Crystal  Case  Method  Remark  Principal ⁶⁹Ga hyperfine value (smallest in size) [MHz]  Principal ⁶⁹Ga hyperfine value (middle in size) [MHz]  Principal ⁶⁹Ga hyperfine value (largest in size) [MHz]
wurtzite gallium nitride  vacancy on the Ga sublattice paired with Si incorporated on the Ga sublattice (VGa–SiGa), charge 0, spin 1, about C1 symmetry, nucleus: Ga with 4 N at 1.91 to 1.99 Å, 5.15 Å from the atom with the most spin  DFT-HSE06  the ground state is unsure; the isotropic part lacks core polarization  -53.9  -55.3  -55.8